First-principles data

We ran r²SCAN on Sc2InGaSe6 (R3) ((0001)-plane biaxial strain: +3%) and found that its strain normal to the (0001) plane is -2.741 %.
We ran r²SCAN on CuVOTe (P4/nmm) and found that its density of states within about 0.2 eV of the Fermi level is 0.347 states/eV per atom, its spin polarisation near the Fermi level is 63.96 % and its largest spin moment on one atom is 2.061 μB.
We ran GFN1-xTB (tight binding) on Ge7C (C2/m) and found that its bulk modulus is 79 GPa.
When Li2PtH4 (I4/mmm) is calculated with GGA-PBE, the bulk modulus is 30 GPa.